Computed values

With DFT (PBEsol), we obtain for Zn2AlIn3O8 (space group R-3m) a mean electronic relative permittivity of 4.452, a long-wavelength refractive index (mean over directions) of 2.110 and a birefringence (extraordinary less ordinary index) of -0.015.
With HSE12s, we obtain for CrMo3Ru2 (space group R-3m) a computed band gap of 0.00 eV.
Calculations on TiSn3S6Te2 (space group P3m1) (-4.5% axial strain in the [11-20] direction) with rVV10 (remark: without LO-TO splitting) yield a highest zone-center phonon of 337 cm-1.
Calculations on Y3ZnAl3Si2 (space group P-62m) with hybrid DFT (HSE06) yield a lowest optical phonon at the zone centre (negative if imaginary) of 119.2 cm⁻¹.
With hybrid DFT (HSE06), we obtain for TiPd2 (space group I4/mmm) a lowest optical phonon at the zone centre (negative if imaginary) of 138.2 cm⁻¹.
Calculations on RuNi2Al3 (space group P-3m1) with DFT (PBEsol) yield a density of states within about 0.2 eV of the Fermi level of 0.518 states/eV per atom, an elastic constant C11 of 314.2 GPa, an elastic constant C12 of 138.1 GPa, an elastic constant C13 of 104.5 GPa, an elastic constant C33 of 357.2 GPa and an elastic constant C44 of 31.31 GPa.
With DFT (PBEsol), we obtain for Nb4Mo3Pt (space group Pmmm) a density of states within about 0.2 eV of the Fermi level of 0.721 states/eV per atom, a shear modulus (Hill average) of 88.27 GPa, a Young's modulus (Hill average) of 235.4 GPa, a Poisson's ratio (Hill average) of 0.333, a longitudinal speed of sound in a polycrystal of 5.700 km/s and a transverse speed of sound in a polycrystal of 2.850 km/s.
Calculations on RbCsO6 (space group Cmmm) with AM05 yield a lowest optical phonon at the zone centre (negative if imaginary) of 25.17 cm⁻¹.
Calculations on Rb3K3OS2 (space group Fmm2) with r²SCAN+D3(BJ)-ATM yield a lowest optical phonon at the zone centre (negative if imaginary) of -41.35 cm⁻¹, a mean electronic relative permittivity of 3.553 and a long-wavelength refractive index (mean over directions) of 1.885.
Calculations on TaWB (space group Cmcm) with DFT (r2SCAN) yield an electron-phonon coupling constant λ of 0.296 and an electrons' mean free path at 300 K of 14.02 nm.
Calculations on Cu2Ga3 (space group P-3m1) (+1.5% axial strain in the [0001] direction) with DFT (r2SCAN) yield a lattice constant a of 4.138 Å, a lattice constant c of 5.069 Å, a density of 7.429 g/cm³, a mean distance to the nearest neighbour of 2.488 Å, a shortest distance from Cu to its first shell of neighbours of 2.484 Å and a longest distance from Cu to its first shell of neighbours of 2.824 Å.
With hybrid DFT (HSE06), we obtain for CaAg2In (space group Fm-3m) (at 6 GPa) a volume of 20.2 Å³/atom.